First-principles data

1. MoC₃OS₂Cl₇ (Pc): r2SCAN+U+rVV10 theoretical minimum direct band gap 2.16 eV
2. InZr₆Mg (Pm3̄): r2SCAN interband part of Im ε(ω) at a photon energy of 0.5 eV 136, interband part of Im ε(ω) at a photon energy of 0.75 eV 68, interband part of Im ε(ω) at a photon energy of 1 eV 59, interband part of Im ε(ω) at a photon energy of 1.25 eV 43, interband part of Im ε(ω) at a photon energy of 1.5 eV 27, interband part of Im ε(ω) at a photon energy of 2 eV 20
3. ScPb₄Sb₃O₁₃ (R3m): r2SCAN elastic tensor component C11 253 GPa, elastic tensor component C12 93.6 GPa, elastic tensor component C13 81.6 GPa, elastic tensor component C33 245 GPa, elastic tensor component C44 71.5 GPa, elastic tensor component C14 12.2 GPa
4. BiY₃O₆ (Cmc2₁): r2SCAN average Bader volume per Y atom 12.6 Å^3, average Bader volume per Bi atom 19.9 Å^3, average Bader volume per O atom 14.5 Å^3
5. InPdLa₄ (C2/c): r2SCAN magnitude of CQ(In) 104 MHz, frequency of the uppermost In NQR line 16.6 MHz
6. Sc5CP2 (Pbam): r2SCAN interband part of Im ε(ω) at a photon energy of 0.5 eV 54, interband part of Im ε(ω) at a photon energy of 0.75 eV 30, interband part of Im ε(ω) at a photon energy of 1 eV 25, interband part of Im ε(ω) at a photon energy of 1.25 eV 15, interband part of Im ε(ω) at a photon energy of 1.5 eV 13, interband part of Im ε(ω) at a photon energy of 2 eV 8.5
7. AlRh₂Y₂ (Immm): r2SCAN magnitude of CQ(Al) 14.0 MHz, frequency of the uppermost Al NQR line 3.96 MHz
8. La2CoPdO6 (P21/c): r2SCAN+U DOS effective mass md* of the conduction band 5.4 m₀, CB effective density of states at 300 K 3.2e+20 cm⁻³, spacing of the two lowest conduction bands in the spin channel of the CBM 0.00 eV, hole effective mass mp* 1.5 m₀, valence band DOS mass 1.6 m₀, valence band effective density of states Nv at 300 K 5.1e+19 cm⁻³
9. Fe₆OF₁₁ (Cm): r2SCAN+U site-projected magnetic moment of O 0.24 Bohr magnetons
10. Cs8Bi2Te (Immm): HSE06 theoretical E_gap 0.83 eV
11. Sn₆Nb₆Tb (P6/mmm): r2SCAN electronic DOS at the Fermi energy 0.17 per eV per atom
12. Pb₂AsI (R3̄m): HSE06 theoretical E_gap 0.00 eV
13. NbTaO₅ (Pnma): r2SCAN average QTAIM charge of Ta 2.90 e, average QTAIM charge of Nb 2.99 e, average QTAIM charge of O -1.18 e
14. Hg₂CaBr₆ (C2/c): r2SCAN+rVV10 electric field gradient Vzz at Ca 0.47 ×10²¹ V/m², electric field gradient asymmetry η at the calcium nucleus 0.71, magnitude of CQ(Ca) 0.462 MHz, frequency of the uppermost Ca NQR line 0.094 MHz
15. NH4ZrSnF7 (Pmna): r2SCAN electric field gradient Vzz at N 0.42 ×10²¹ V/m², electric field gradient asymmetry η at the nitrogen nucleus 0.78, magnitude of CQ(N) 0.207 MHz, frequency of the uppermost N NQR line 0.195 MHz, electric field gradient Vzz at Zr -3.79 ×10²¹ V/m², electric field gradient asymmetry η at the zirconium nucleus 0.66
16. Ca2LaCu2GaO7 (P1): r2SCAN electron effective mass along a direction 2° from [110] 0.89 m₀, effective electron mass m*e (∥ [11̄0]) 1.0 m₀